Compound & Method & Remark & Result \\
\hline
amorphous 35.1GeO$_2$-17In$_2$O$_3$-33.9SnO$_2$-14ZnO (mol%) & r²SCAN with HSE06's shift & a learned potential made the glass & calculated Tauc band gap 2.55 eV; real part of the refractive index at 633 nm 1.986 \\
glassy Si0.64B0.18Al0.13La0.05O1.82 & r²SCAN with HSE06's shift & a learned potential made the glass & real part of the refractive index at 633 nm 1.485 \\
glassy Se0.63S0.2Ge0.17 & r²SCAN with HSE06's shift & a learned potential made the glass & real part of the refractive index at 1550 nm 2.368 \\
glassy Ta0.45La0.37Hf0.18O2.04 & r²SCAN with HSE06's shift & a learned potential made the glass & calculated Tauc band gap 4.99 eV; real part of the refractive index at 633 nm 2.084 \\
glassy Te0.44As0.29Se0.27 & r²SCAN with HSE06's shift & a learned potential made the glass & real part of the refractive index at 1550 nm 3.782 \\
glassy boron silicon lanthanum oxynitride (Si/(B+Si+La) = 0.38, La/(B+Si+La) = 0.08, N/(N+O) = 0.24) & r2SCAN meta-GGA & a learned potential made the glass & dielectric constant κ (static) 5.84 \\
glassy Zr0.83Sc0.17O1.92 & r²SCAN+rVV10 & a learned potential made the glass & density 5.238 g/cm^3; E 141 GPa; cation coordination number (mean) 6.42; average nearest-neighbor bond length 2.127 Å; energy of formation ΔEf -3.68 eV atom⁻¹ \\
amorphous Zn49Sn29Al12Ga10 oxide & r²SCAN with HSE06's shift & a learned potential made the glass & real part of the refractive index at 633 nm 1.973 \\
glassy Sn0.72Al0.28O1.86 & r²SCAN with HSE06's shift & a learned potential made the glass & calculated Tauc band gap 2.68 eV; real part of the refractive index at 633 nm 1.979 \\
glassy Si0.54Al0.33Ca0.13O1.7 & r2SCAN meta-GGA & a learned potential made the glass & dielectric constant κ (static) 5.76 \\
amorphous As39Ge17Sb11Se33 & r2SCAN meta-GGA & a learned potential made the glass & dielectric constant κ (static) 14.8 \\
glassy Ta0.6Zr0.32Ba0.08O2.22 & r2SCAN meta-GGA & a learned potential made the glass & dielectric constant κ (static) 20.2 \\